Simulation summary

Crystal  Case  Theory  Remark  Result
non-crystalline Si₃N₄ with 4.3 surface NH₂ and 4.3 surface NH per square nanometer  tetrakis(dimethylamido)hafnium adsorbed on a full inhibitor layer of trichloro(propyl)silane (bound by Si(nPr)Cl3 + H* → SiC3H7Cl2* + HCl; 2.6 per nm²), 1.16 nm² periodic slab model  transition-state theory on HSE06-D3(BJ)//r2SCAN+rVV10  not checked against measurements; one patch of a glass that a learned potential made; the slab has a lower form; with estimated vibrations  Arrhenius activation energy of molecular desorption (250 °C) 0.71 eV; log10 of the rate constant of molecular desorption in s⁻¹ (150 °C) 10.6; log10 of the rate constant of molecular desorption in s⁻¹ (250 °C) 12.2
methylated amorphous SiO₂ with 2.8 Si-CH₃/nm² and 1.4 OH/nm² (model of SiOCH)  methoxo(methyl)bis(methylcyclopentadienyl)hafnium adsorbed, 1.45 nm² periodic slab model  transition-state theory on HSE06-D3(BJ)//r2SCAN+rVV10  not checked against measurements; one patch of a glass that a learned potential made; the slab may have a lower form  Arrhenius activation energy of molecular desorption (250 °C) 1.10 eV; log10 of the rate constant of molecular desorption in s⁻¹ (150 °C) 7.2; log10 of the rate constant of molecular desorption in s⁻¹ (250 °C) 9.8; log10 of the rate constant of molecular desorption in s⁻¹ (350 °C) 11.5; log10 of the rate constant of molecular desorption in s⁻¹ (450 °C) 12.7
clean ruthenium (0001) surface  bis(ethylcyclopentadienyl)ruthenium adsorbed on a full inhibitor layer of bis(dimethylamino)dimethylsilane (bound by SiMe2(NMe2)2 → SiC6H17N2* + ½ H2; 1.9 per nm²), 1.57 nm² periodic slab model  transition-state theory on r2SCAN+rVV10  not checked against measurements; with estimated vibrations  Arrhenius activation energy of molecular desorption (250 °C) 0.68 eV; log10 of the prefactor of molecular desorption in s⁻¹ (250 °C) 18.2; log10 of the rate constant of molecular desorption in s⁻¹ (150 °C) 10.2; log10 of the rate constant of molecular desorption in s⁻¹ (250 °C) 11.7; log10 of the rate constant of molecular desorption in s⁻¹ (350 °C) 12.8
bare W(110)  Mo(CO)6 adsorbed on a full inhibitor layer of 1,3-dimethylimidazol-2-ylidene (bound by IMe → C5H7N2* + ½ H2; 3.4 per nm²), less one molecule per cell,, 1.48 nm² cell  transition-state theory on optB88-vdW//r2SCAN+rVV10  not checked against measurements; the adsorbed molecule has taken so much charge that it has all but reacted; with estimated vibrations  Arrhenius activation energy of molecular desorption (250 °C) 3.57 eV; log10 of the rate constant of molecular desorption in s⁻¹ (150 °C) -23.0; log10 of the rate constant of molecular desorption in s⁻¹ (250 °C) -14.9; log10 of the rate constant of molecular desorption in s⁻¹ (350 °C) -9.4
amorphous Al₂O₃ surface with an OH density of 7.2 nm⁻²  HfCl4 adsorbed on a full inhibitor layer of bis(dimethylamino)dimethylsilane (bound by SiMe2(NMe2)2 + H* → SiC4H12N* + C2H7N; 1.8 per nm²), less one molecule per cell,, 1.11 nm² periodic slab model  transition-state theory on r2SCAN+rVV10  not checked against measurements; one patch of a glass that a learned potential made; the slab has a lower form; with estimated vibrations  Arrhenius activation energy of molecular desorption (250 °C) 2.59 eV; log10 of the prefactor of molecular desorption in s⁻¹ (250 °C) 17.0; log10 of the rate constant of molecular desorption in s⁻¹ (150 °C) -13.8; log10 of the rate constant of molecular desorption in s⁻¹ (250 °C) -7.9; log10 of the rate constant of molecular desorption in s⁻¹ (350 °C) -3.9
amorphous HfO2 with 6.7 OH per nm²  tetrakis(tert-butoxo)hafnium adsorbed on a full inhibitor layer of bis(dimethylamino)dimethylsilane (bound by SiMe2(NMe2)2 + H* → SiC4H12N* + C2H7N; 1.7 per nm²), 1.19 nm² cell  transition-state theory on HSE06-D3(BJ)//r2SCAN+rVV10  not checked against measurements; crowded by its periodic images; one patch of a glass that a learned potential made; with estimated vibrations  Arrhenius activation energy of molecular desorption (250 °C) 1.16 eV; log10 of the rate constant of molecular desorption in s⁻¹ (150 °C) 6.9; log10 of the rate constant of molecular desorption in s⁻¹ (250 °C) 9.6; log10 of the rate constant of molecular desorption in s⁻¹ (350 °C) 11.4